Calculated properties

1. TiMo₅Al₂ (P-4m2), Zn atom occupying an Al lattice site, Zn doping level: 25%: HSE12s D(E) averaged from about 0.4 eV below to about 0.4 eV above E_F 0.543 states/eV per atom
2. La₄SbP₂Se (P2/m): vdW-DF2 D(E) averaged from about 0.4 eV below to about 0.4 eV above E_F 0.341 states/eV per atom